Simulation summary

[r2SCAN shifted to the HSE06 gap] YAsP4 [P21/m]: refractive index at long wavelengths = 3.37, electronic permittivity = 11.3, refractive index at 589 nm = 3.86, birefringence at long wavelengths = 0.175, birefringence at 589 nm = 0.592, onset of direct absorption at 1 per μm = 1.31 eV
[DFT (r2SCAN)] intermetallic Sc3Ag4Ga2 [C2/m, no. 12]: colour CIELAB (L*) = 77, colour CIELAB (a*) = 1, colour CIELAB (b*) = 7, colour CIELAB (C*) = 7
[DFT (r2SCAN)] intermetallic ErHg3 [P63/mmc, no. 194]: interband ε2 (3 eV) = 9.6, interband ε2 (5 eV) = 5.3
[DFT (r2SCAN)] intermetallic Sr3AgAl4 [Pmmn, no. 59]: field gradient Vzz (Ag) = -12.0 ×10²¹ V/m², field gradient's asymmetry (Ag) = 0.75
[DFT (r2SCAN)] Zr3Cu2In3 [P-62m]: shear modulus = 49.6 GPa, Young's modulus = 129 GPa, Poisson ratio = 0.30, density = 7.90 g/cm³, hydrostatic bulk modulus = 109 GPa, universal anisotropy index = 1.5
[DFT (r2SCAN)] intermetallic CaPd4Ga8 [I4/mmm, no. 139]: quadrupole coupling size (Pd) = 62.2 MHz, highest NQR line (Pd) = 18.5 MHz
[DFT (r2SCAN)] PtSbP [P213, no. 198]: shear modulus = 94.2 GPa, Young's modulus = 233 GPa, Poisson ratio = 0.24, density = 10.1 g/cm³, hydrostatic bulk modulus = 147 GPa, universal anisotropy index = 0.30
[r2SCAN+rVV10] Cs3Tl3PbCl8 [R-3m]: electron mass (in the ab plane) = 0.48 m_e, electron mass (along c) = 1.0 m_e
[DFT (r2SCAN)] Zr2Co3Pt3 [Pmmm]: net moment = 0.33 μB/atom
[DFT (r2SCAN)] Ba2Pd4GaGe3 (barium palladium gallium germanide) [P-4m2, no. 115]: states at the Fermi level = 0.66 per eV per atom
[r2SCAN+rVV10] GdTbCl6 (gadolinium terbium chloride) [C2, no. 5]: electron density of states mass = 30 m_e, effective density of conduction states at 300 K = 4.1e+21 per cm³, distance to the next conduction band of its spin = 0.04 eV, distance to the conduction bottom of the other spin = 0.72 eV, hole mass = 1.7 m_e, hole mass within layers = 3.8 m_e
[DFT (r2SCAN)] GdYO3 [Pnma]: gap slope with pressure = 15.7 meV/GPa, calculated gap slope with log volume = -2.25 eV, log moment slope with log volume = 0.02, hydrostatic bulk modulus = 143 GPa